With HSE06-D3(BJ)//r2SCAN+rVV10 with a ωB97M-V cluster correction, we obtain for the etch step (*O)3Si(OH) + H2O(g) + NH3(g) → (*O)2Si(OH)2 + *OH + NH3(g) (H2O breaking the Si-O back bond, with NH3 as the proton's relay) on amorphous SiO2 with 4.1 OH per nm² (at the Si that starts bonded to O at 1.59, O at 1.62, O at 1.64 and O at 1.65 Å, whose 1.62 Å bond breaks, 1.45 nm² cell) (remark: not checked against measurements; a better way to the gas may need less; one patch of a glass that a learned potential made; one site of one small amorphous model; the surface is metastable, as it has a lower form) a desorption energy of the gaseous product of 0.77 eV.